Calculated properties

compound	symmetry	system	theory	remark	result
cristobalite-like germanium diselenide	#122	hydrogen-for-selenium substitution	r2SCAN+rVV10 with HSE06 band edges	this method missed its lab check on levels	ZPL (e⁻ capture at q = 0) 1.38 eV; reorganisation energy λ for electron capture by a centre of charge 0 0.50 eV; average phonon energy ⟨ħω⟩ for electron trapping at a defect of charge 0 20 meV; lower bound on the Huang–Rhys factor S for electron capture in charge state 0 25.6; classical barrier height Eb for radiationless electron capture at defect charge 0 0.38 eV; PL band width W(300 K) for electron capture by the 0 state 0.39 eV
α-cristobalite SiO2(101) with 4.9 F per nm²	-	etch step (*O)3SiF + ClF3(g) → (*O)2SiF2 + *OClF2 (ClF3 breaking the Si-O back bond), 1.63 nm² cell	HSE06-D3(BJ)//r2SCAN+rVV10 with a CCSD(T) cluster correction	not checked against measurements	reactant adsorption energy (negative if bound) -0.22 eV